Calculated properties

BeAl2SiN4 in Pmn21, No. 31, temperature: 300
functional: r2SCAN meta-GGA
r2SCAN BTE lattice thermal conductivity along c at room temperature: 97.30 W m-1 K-1

CrVMoO7 in P-1, No. 2
functional: Boltzmann equation in r2SCAN+U
wave-like tunneling fraction of the lattice thermal conductivity at room temperature from the Boltzmann transport equation with r2SCAN+U: 18.19 %
mean relative phonon linewidth at room temperature (BTE, r2SCAN+U): 2.92 %

MnSn in P6/mmm
functional: r2SCAN meta-GGA
incompressibility: 63 GPa

In2PbTe(001) surface in I-42d, No. 122
functional: r2SCAN+rVV10
remark: perhaps lowered by a distortion
surface energy per unit area: 0.41 J/m2

Hf2N2S in Immm, No. 71
functional: AMSET without the carriers' screening of phonons (r2SCAN's bands fitted to HSE06's, with spin-orbit coupling)
fraction of hole scattering due to polar phonons in the pure crystal at 600 K: 99 %
best-to-worst-axis S²σ ratio at 600 K from AMSET, at the hole concentration that maximises the best-axis S²σ: 167.2
AMSET best-axis power factor S²σ at optimal hole doping at 600 K: 9.1 μW/(cm K²)
AMSET-predicted p-type electrical conductivity at a carrier density of 10¹⁹ cm⁻³ and T = 600 K: 27 S/cm
μ_p from AMSET at 600 K and 10¹⁹ holes/cm³: 17 cm²/Vs

NiRh2Zn3 in P4/mmm, No. 123
functional: r2SCAN meta-GGA
incompressibility: 187 GPa

K3V3O8 in P-3m1, No. 164
functional: r2SCAN meta-GGA
maximum local magnetic moment: 1.41 μ_B
magnetization: 0.00 T
energetic preference for ferromagnetism over the lowest-lying alternative ordering: -10 meV per magnetic atom

Ti8C3N4 in P4332, No. 212
functional: r2SCAN+rVV10
incompressibility: 250 GPa

TiB(301) surface in Pnma, No. 62
functional: r2SCAN meta-GGA
surface energy per unit area: 3.27 J/m2

galena (PbS) in Fm-3m
functional: phonons at Γ and the response to a field (r2SCAN)
effective polar-optical-phonon (POP) energy: 27 meV

Na5AsS4Br2 in Amm2, No. 38
functional: DD-RSH-CAM with spin-orbit coupling
calculated minimum direct energy gap less the fundamental gap with the dielectric-dependent range-separated hybrid DD-RSH-CAM: 0.03 eV

BiTaO4 in P-1
functional: r2SCAN with the gap of HSE06, with independent particles
maximum refractive index over all polarization directions at a wavelength of 633 nm: 2.38

Sc5SiTe4 in I4/m, No. 87
functional: r2SCAN+rVV10
ΔH_f: -1.26 eV atom⁻¹

ScInSe3 in Cmc21, No. 36
functional: HSE06+D3
calculated minimum direct energy gap: 1.81 eV
density: 5.43 g cm⁻³
energy relative to competing phases: 56 meV/atom

TiSn2O4 in P42/mbc, No. 135
functional: MPB, on r2SCAN with the gap of HSE06
shortest wavelength with anomalous dispersion in a waveguide: 860 nm

NaErTi2O6 in Pmn21, No. 31, gap: HSE06, wavelength: 589, thickness: 500
functional: r2SCAN with independent particles and HSE06's gap, at long wavelengths
static refractive index in the independent-particle approximation: 2.21
Δn(ω→0) in the IPA: 0.063